* rhombohedral Al$_4$Ti$_3$O$_{12}$ (No. 148): DFT (PBEsol) formation energy -3.0 eV per atom
* Sr2BiSbO4BrCl (Pm): LAK (remark: doubtful: it includes the strain energy of another functional's geometry) formation energy -2.3 eV per atom